DFT results

Formula  Symmetry  Theory  HSE06 electronic dielectric constant
hexagonal lutetium phosphate (LuPO4)  P6_222, no. 180  HSE06, on the structure from r2SCAN  2.72
rhombohedral silver niobate (AgNbO3)  R3c, no. 161  HSE06, on the structure from r2SCAN  5.44